Calculated properties

| crystal | space group | system | theory | remark | result |
|---|---|---|---|---|---|
| MnFe | #221 | - | MEAM (force field) | - | atomic volume 12.0 Å^3/atom |
| Cs₃SbO₄ | #44 | - | DFT (PBEsol) | doubtful | hole eff. mass (directional harmonic avg.) 3.552 mₑ |
| Mg₂In₄AlZnSn₄ | #23 | -1% biaxial strain in the (010) plane | r2SCAN meta-GGA | - | atomic volume 24.5 Å^3/atom |
| LaNiO₃ | #167 | +2.4% uniaxial strain along [1-100] | r2SCAN+SOC | - | energy difference ΔE with respect to the unstrained lattice 2.851 meV per atom; uniaxial stress (+ tensile, − compressive) 4.183 GPa |